## InN [P63mc], wurtzite structure, in tension along [10-10], other stresses relaxed
HSE06 on r2SCAN geometries results
remark: on a coarse k-mesh that may miss the band edges
bandgap at the r2SCAN peak stress: 0.12 eV

## H₂(ad) → 2 H(ad) on the Me-amd-precovered Ru(0001) surface, 1.9 Me-amd per nm², 1.59 nm² cell, Me-amd: N,N'-dimethylacetamidinate
RPBE//rev-vdW-DF2 results
remark: not checked against measurements
energy change of the surface reaction, each species adsorbed on its own: -1.08 eV

## the reaction CH3N* → CH2N* + H* on Al-terminated NiAl(100)
rev-vdW-DF2 results
remark: not checked against measurements
energy change of the surface reaction, each species adsorbed on its own: -0.05 eV

## MgAl2O4 spinel [Fd-3m], Ce on Al's site
r2SCAN with HSE06 band edges results
remark: a charge may not be stable; not checked against measurements
lower limit of the stable charge states: -1 e

## Zn on Hf's site near the interface of amorphous HfO2 on amorphous InGaZnO4, 0.5 Å into the amorphous HfO2 from interface 2, at a site bonded to 8 O
DFT-HSE06 results
remark: one site in one model; includes a wider rearrangement of the stack; involves a charge at which the stack's own anions bond to each other; not converged with the cell's size; this method missed its lab check; includes rebonding
mass-weighted distortion ΔQ (+2/0): 28.7 amu^½ Å

## amorphous multicomponent oxide with In, Ga and Zn cations in a mole ratio of 5:1:6, O atom (bonded to 2 In and 2 Zn; to 2 In and 3 Zn without the defect; 2.81 Å from the defect) at an O vacancy holding two H (charge 0; as two H on metals; the missing O was bonded to 1 In and 2 Zn; nearest metals Zn at 1.9 Å, In at 2.1 Å, Zn at 2.1 Å, Zn at 2.8 Å and Zn at 3.0 Å)
LAK on r2SCAN geometries results
remark: such values missed their lab check; a learned potential made the glass; includes a lasting rearrangement of the glass
¹⁷O quadrupole coupling C_Q (eQV_zz/h): 2.30 MHz

## GaN(0001), with three Cl for every four top Ga atoms, recoil ejection of N from the surface, kick along the outward normal to the N atom, which has 4 N-Ga bonds to the surface and lies 2.76 Å below the highest atom, 1.05 nm² cell at 0 K
RPBE on r2SCAN geometries results
remark: not checked against measurements
single-point removal energy of neutral N with no geometry optimization: 7.92 eV

## S-site-doped 2H-WS₂ (P63/mmc) with an atomic ratio Cl/(S + Cl) of 1% (3.7×10²⁰ cm⁻³), bulk layered host, neutral dopants in periodic supercell geometry, lattice held at undoped r2SCAN+rVV10 values, site sym. m, w/o SOC
LAK on r2SCAN+rVV10 geometries results
remark: not checked against measurements; another form is close in energy, and other methods may prefer it; one dopant per cell can't show mixed charge states
free-carrier-to-dopant ratio n_free/N_dop (carriers in host bands): 0.00